DFT results

Q: What does rev-vdW-DF2 give for N adatom on Si-terminated NbSi2(10-12) at an N precoverage of 2.0 nm⁻² (A = 1.53 nm²) (remark: the surface itself rearranges; the search may have missed a lower arrangement of the layer)?
A: The d(N_ads–Si_surf), shortest is 1.74 angstrom and the d(N_ads–Nb_surf), shortest is 2.17 angstrom.

Q: What does rev-vdW-DF2 give for Ni(CH3N(CH3)CH2CHN(CH3)CH3) adsorbed on Ni/Si-terminated NiSi(010) (axes b < a < c)?
A: The d(N_ads–Si_surf), shortest is 2.11 angstrom.